{"compound": "Li₂CaBi₂", "space_group": "I4/mmm, No. 139", "method": "r2SCAN", "magnetic moment per atom [μB/atom]": 0.00}
{"compound": "Li₂HgAl", "space_group": "F4̄3m, No. 216", "method": "r2SCAN", "magnetic moment per atom [μB/atom]": 0.00}
{"compound": "CdGa₂I₈", "space_group": "P3̄, No. 147", "method": "rev-vdW-DF2", "magnetic moment per atom [μB/atom]": 0.00}
{"compound": "LaRuGeO", "space_group": "P4/nmm, No. 129", "method": "r2SCAN", "magnetic moment per atom [μB/atom]": 0.00}
{"compound": "LaCuS2", "space_group": "P21/c", "method": "r²SCAN+rVV10", "magnetic moment per atom [μB/atom]": 0.00}
{"compound": "BaAcSb", "space_group": "I4/mmm, No. 139", "method": "r²SCAN+rVV10", "magnetic moment per atom [μB/atom]": 0.00}
{"compound": "BaCrH₄", "space_group": "P4/mmm, No. 123", "method": "r2SCAN", "magnetic moment per atom [μB/atom]": 0.58}
{"compound": "MgCuAl₃Sb₄", "space_group": "P4̄3m, No. 215", "method": "r²SCAN+rVV10", "magnetic moment per atom [μB/atom]": 0.00}
{"compound": "PdAu₂O₄", "space_group": "Cmmm, No. 65", "method": "PBEsol", "magnetic moment per atom [μB/atom]": 0.00}
{"compound": "LiHg₃", "space_group": "Fm3̄m, No. 225", "method": "r2SCAN", "magnetic moment per atom [μB/atom]": 0.00}
{"compound": "PrRhCd₂", "space_group": "Fm3̄m, No. 225", "method": "r²SCAN+rVV10", "remark": "4f moments left out", "magnetic moment per atom [μB/atom]": 0.00}
{"compound": "CaLa₂O₃Te", "space_group": "C2/m, No. 12", "method": "r2SCAN", "magnetic moment per atom [μB/atom]": 0.00}
{"compound": "LiAlF₄", "space_group": "P4/mmm, No. 123", "method": "r2SCAN", "magnetic moment per atom [μB/atom]": 0.00}
{"compound": "NaAgO2", "space_group": "Pnma", "method": "r²SCAN+rVV10", "magnetic moment per atom [μB/atom]": 0.00}
{"compound": "BiOF", "space_group": "Pbcm, No. 57", "method": "r²SCAN+D4", "magnetic moment per atom [μB/atom]": 0.00}
{"compound": "CsPd₄PTe₂", "space_group": "P4/mmm, No. 123", "method": "r2SCAN", "magnetic moment per atom [μB/atom]": 0.00}
{"compound": "defect chalcopyrite HgGa₂Te₄", "method": "r2SCAN", "magnetic moment per atom [μB/atom]": 0.00}
{"compound": "CaLaRu4Be4", "space_group": "P4/mmm", "method": "r²SCAN+rVV10", "magnetic moment per atom [μB/atom]": 0.00}
{"compound": "LiBaZn3As3", "space_group": "R3m", "method": "r²SCAN+rVV10", "magnetic moment per atom [μB/atom]": 0.00}
{"compound": "Zr₆TcPb₂", "space_group": "P6̄2m, No. 189", "method": "r2SCAN", "magnetic moment per atom [μB/atom]": 0.00}
{"compound": "Ag₂BaSiSe₄", "space_group": "I222, No. 23", "method": "r2SCAN", "magnetic moment per atom [μB/atom]": 0.00}
{"compound": "CuTeI", "space_group": "P2₁/c, No. 14", "method": "r²SCAN+rVV10", "magnetic moment per atom [μB/atom]": 0.00}
{"compound": "LiCuSb", "space_group": "R3̄m, No. 166", "method": "r2SCAN", "magnetic moment per atom [μB/atom]": 0.00}
{"compound": "HfPb₂", "space_group": "P6₂22, No. 180", "method": "r2SCAN", "magnetic moment per atom [μB/atom]": 0.00}